Calculated properties

Calculations on Si(OH)2F–OSi(OH)3 + H2O (aqueous Si–O cleavage, SiO2 cluster model) (model with 3 extra explicit waters, reacting associatively in pure water) with LC-ωPBE-D3(BJ)/SMD//B3LYP-D4 (remark: this method missed its lab check) yield a maximum Gibbs energy rise from the reactants or any minimum to a later transition state at 25 °C of 53.0 kJ/mol and a base-10 logarithm of the per-bond Eyring rate (s⁻¹) in neat water at 25 °C of 3.5. With LAK on r²SCAN geometries, we obtain for an O atom (bonded to 1 Ga and 2 Zn; 2.60 Å from the defect) at an O vacancy holding two H (charge 0; as two H on metals; the missing O was bonded to 2 In and 2 Zn; nearest metals Zn at 1.8 Å, In at 2.2 Å, In at 2.4 Å, Zn at 3.0 Å and Ga at 3.4 Å) in a-In–Ga–Zn–O with cation ratio In:Ga:Zn = 1:1:2 (remark: such values missed their lab check; a learned potential made the glass; the sign means little, as η is near 1) an electric quadrupole coupling constant C_Q of the O-17 nucleus of -3.29 MHz. Calculations on a C atom (bonded to 1 H at 1.08 Å and 3 Si at 1.86 to 1.88 Å; bonded to the added H; 3.9 Å into the 4H-SiC from the interface at the Si face (0001) of 4H-SiC) (the higher in binding energy of 2 such) at a Si vacancy with added 4 H (charge 0; 3.2 Å into the 4H-SiC from the interface at the Si face (0001) of 4H-SiC) in a stack of SiO2 on polar 4H-SiC surfaces with r²SCAN ΔSCF on HSE06 geometries (remark: atoms' shifts narrowly missed their lab check; one small model of the interface) yield a C 1s binding energy shift with respect to the same atom without the defect of 0.08 eV. With PBEsol ΔSCF on r²SCAN+rVV10 geometries, we obtain for a Cl atom (bonded to 3 Ru of the surface) of reacted SiMe3Cl (split into C3H9Si (on O) and Cl (on Ru)) on 0.25 ML O(hcp)/Ru(0001)-(2×2) (coverage 0.99 × 10¹⁴ cm⁻²) (remark: its lab check passed, but had no case like this; other products may be lower) a Cl 2p3/2 core-level binding energy (CLBE, Fermi-level reference, aligned to one measured peak) of 198.68 eV. With DD-RSH-CAM, we obtain for a rhodium-on-lanthanum substitution in A-lanthanum oxide (remark: the carriers may be the host's own; a charge may not be stable; a further charge may be stable) a most positive thermodynamically stable charge state of 6 e. With r²SCAN, we obtain for face-centered cubic Al(111) with one adsorbed Ti atom in each surface cell (111 Å² surface supercell) a mean Al-Ti bond length at the interface with the substrate, added-atom bonds only of 2.67 angstrom. Calculations on Cl on O's site in amorphous Ga-Zn oxide (Ga:Zn = 1:5) (mean over sites, Fermi level at the conduction band minimum, against ½Cl2 and ½O2) with HSE06 (relaxed in HSE06) (remark: a learned potential made the glass; not checked against measurements) yield a formation energy in charge state +1 of 2.04 eV. With rev-vdW-DF2, we obtain for AlH2(CH3)* → AlH2* + CH3* on Al-terminated Al3Ti(110) (remark: this method missed its lab check) an activation barrier relative to the adsorbed reactant of 0.55 eV and an apparent activation energy relative to the gas-phase reactant of -1.41 eV. Calculations on N on P's site next to a vacancy of P in zinc-blende GaP in F-43m (in its lowest form at each charge) with r²SCAN (remark: not checked against measurements) yield a lowest principal value of the defect elastic dipole, q = +1, Fermi energy at the valence-band maximum (expansion positive) of -21.4 eV, an intermediate principal value of the force dipole tensor (elastic dipole, positive for dilation of the crystal) in the +1 charge state, EF at the valence band top of -14.6 eV and a maximum eigenvalue of the elastic dipole tensor Pij for q = +1 and EF = E_VBM (positive = expansive) of -8.6 eV. With r²SCAN+rVV10, we obtain for a single O-for-S substitution in a freestanding 2H-MoS2 monolayer strained in plane to εxx = εyy = −2% (remark: a lower bound, as the guest's own compounds aren't counted; not checked against measurements) a defect formation energy in the neutral charge state, Mo-rich limit, O2 gas as the O reservoir of -2.99 eV and a defect formation energy in the neutral charge state, S-rich limit, O2 gas as the O reservoir of -1.62 eV. With harmonic transition-state theory on r²SCAN+rVV10//rev-vdW-DF2, we obtain for the reaction SiClCH2CHCH2* → CH2CHCH2* + SiCl* on Co/Si-terminated CoSi(100) (remark: the same calculation in rev-vdW-DF2 missed its lab check on barriers; the slab's lower magnetic state isn't used) a log10 of the forward rate coefficient in s⁻¹ at 200 °C of 2.6, a log10 of the forward rate coefficient in s⁻¹ at 300 °C of 4.4, a log10 of the forward rate coefficient in s⁻¹ at 400 °C of 5.7 and a 300 °C reverse rate constant per site at unit coverages, log10(k/s⁻¹) of 7.1. Calculations on the reaction of [Mg(H2O)6]²⁺ with C2O4²⁻ in water to give [Mg(C2O4)(H2O)4] and 2 H2O (ligand, in any protonation state: oxalate) with LC-ωPBE-D3(BJ)/SMD//B3LYP-D4 with no outer waters (remark: the same calculation in ωB97M-V/SMD missed its lab check; the method's mean absolute error on like measurements is 8.8 log units) yield a binding constant expressed as log10 K at 25 °C of 12.4. Calculations on a selenium-on-arsenic substitution in InAs (indium arsenide) (charge state +1, free-carrier scattering neglected, defect concentration 1 × 10²⁰ cm⁻³) with HSE06 (partly with r²SCAN force constants) + T-matrix and Boltzmann transport (remark: the same calculation in r2SCAN missed its lab check on dopants that give free carriers; the defect's scattering is probably a little low) yield a mean inverse phonon lifetime at 0.5 THz from defect-induced force-constant changes alone of 0.0062 ns⁻¹, a mean inverse phonon lifetime at 1 THz from defect-induced force-constant changes alone of 0.33 ns⁻¹, a mean inverse phonon lifetime at 1.5 THz from defect-induced force-constant changes alone of 6.3 ns⁻¹ and a mean inverse phonon lifetime at 2 THz from defect-induced force-constant changes alone of 7.5 ns⁻¹. Calculations on Si–O bond scission in aqueous Si(OSiH3)(OH)F-OSiH3, a molecular model of SiO2, by H2O with the aid of H3PO4 (3 added explicit waters, c(etchant) = 1 mol/L, along the associative path) with ωB97M-V/SMD//B3LYP-D4 (remark: this method missed its lab check; in ωB97M-V/SMD it lies below a neighboring minimum, so is no barrier from that side) yield a relative Gibbs energy of the third transition state (hydrogen transfer, 25 °C, separated reactants = 0) of 55.8 kJ/mol and a TS4 Gibbs energy ΔG referenced to the separate reactants at 25 °C (Si–O bond rupture) of 54.6 kJ/mol. With PBE0-D3(BJ)//ωB97X-D3(BJ), we obtain for the gas-phase dissociative electron attachment e⁻ + Te(OMe) → Te⁻ + OCH3 (remark: not checked against measurements) a thermodynamic threshold energy at 0 K of 0.11 eV. With transition-state theory on PBE0-D3(BJ), we obtain for the gas-phase reaction BiH2(NEt2) → BiH3 + EtN=CHMe (remark: not checked against measurements) a log10 k_uni (s⁻¹) in the high-pressure limit at 200 °C of -13.0, a log10 k_uni (s⁻¹) in the high-pressure limit at 300 °C of -8.3 and a log10 k_uni (s⁻¹) in the high-pressure limit at 400 °C of -5.0. Calculations on a C atom (bonded to 3 H and Si; one of 3 alike) of intact adsorbed SiHMe3 on bare TiSi2 (001) substrate (C54 phase) (coverage 0.64 × 10¹⁴ cm⁻²) with r²SCAN+rVV10 (remark: the thin slab distorts; the surface is metastable, as it has a lower form; at best metastable, as a reacted form is lower) yield a r(C-H) of 1.09 angstrom, a r(C-Si) of 1.86 angstrom and a z − z(top heavy atom of the adsorbate-free surface) of 3.7 angstrom. Calculations on an ordered monolayer of the thiol C11H24S (R-SH → RS* + ½ H2, R = undecyl) on pristine (110) facet of Mo (packing density 3.58 molecules/nm², 1 per supercell) with optB88-vdW on rev-vdW-DF2 geometries (remark: this kind of calculation missed its lab check; such changes were mostly too negative; noisy by about 0.05 eV) yield a work-function modification Δϕ due to the coating of -1.49 eV. With r²SCAN, we obtain for a chlorine interstitial defect in Al3Sc (scandium trialuminide) in #221 (p(HCl) = p(H2) = 1 bar, assuming no compound formation) (remark: not checked against measurements) a log10 of the chlorine solubility (atoms per host atom) at 100 °C of -62.3, a log10 of the chlorine solubility (atoms per host atom) at 400 °C of -36.3 and a log10 of the chlorine solubility (atoms per host atom) at 800 °C of -24.1. Calculations on the electron-induced dipolar dissociation of gaseous TeH(NCO) into TeH⁺ and NCO⁻ with ωB97M-V//ωB97X-D3(BJ) (remark: not checked against measurements) yield a thermodynamic threshold energy at 0 K of 7.94 eV. Calculations on the reaction OH* + AcOH → OAc* + H2O (AcOH = acetic acid) on β-Si3N4(0001) surface with OH and NH densities of 6.0 and 6.0 nm⁻², respectively (in-plane cell area 1.50 nm², pressure of the gas 10 Pa) with transition-state theory on r²SCAN+rVV10 (remark: this method missed its lab check on sticking probabilities; the slab has a lower form) yield an Arrhenius activation energy Ea with the adsorbed state as initial state, T = 250 °C of 1.70 eV, a log10 of the prefactor of the reaction from the adsorbed state in s⁻¹ at 250 °C of 11.5, a common logarithm of the forward reaction rate coefficient (per second, from the adsorbed state) at 250 °C of -4.9, a lg(k_rev/s⁻¹), T = 250 °C of 0.4 and a log10 γ (γ = reaction probability per collision) at 250 °C of -14.6. With ωB97M-V//ωB97X-D3(BJ), we obtain for gaseous MoO2(OiPr)⁺ (cation of: isopropoxodioxomolybdenum) a spin multiplicity of the lowest electronic state of 1. Calculations on Ba-doped polar orthorhombic HfO2 (Pca2₁) with Ba on 3.12% of cation sites and charge-compensating vacancies on 1.56% of O sites ((111) film, εxx = εyy = +2%, single SQS cell (Hf31BaO63)) with r²SCAN (remark: not checked against measurements) yield a cell parameter a of 5.320 angstrom, a lattice constant b of 5.075 angstrom and a unit-cell parameter c of 5.118 angstrom. With ωB97M-V//ωB97X-D3(BJ), we obtain for gaseous HNO3 (name: nitric acid) an O 2p weight in the added electron's orbital for the strongly elongated anion of 59 %, a N 2p weight in the added electron's orbital for the strongly elongated anion of 22 %, a N 2s weight in the added electron's orbital for the strongly elongated anion of 14 %, a share of the extra electron's orbital in the much stretched anion that lies outside the free atoms' occupied shells of 5 % and a root-mean-square radius of the extra electron's orbital in the much stretched anion of 1.4 Å.